Simulation summary

| Compound | System | Method | Remark | Absolute value of the imaginary frequency [cm-1] | net charge of the first reactant fragment from Hirshfeld population analysis [e] | net spin population on the first reactant fragment |
|---|---|---|---|---|---|---|
| activated complex in the gas-phase abstraction reaction of IrF6 with atomic hydrogen that yields IrF5 and HF | triplet path | ωB97X-D3(BJ) | spin-contaminated | 460 | -0.06 | 2.84 |
| first-order saddle point on the gas-phase potential energy surface for WCl5 + Si(OH)(OSiH3)3 → W(OH)Cl4 + SiCl(OSiH3)3 | doublet path; second reactant: a molecular model of a lone silanol; surface modeled: silica | ωB97X-D3(BJ) | - | 67 | 0.03 | 0.99 |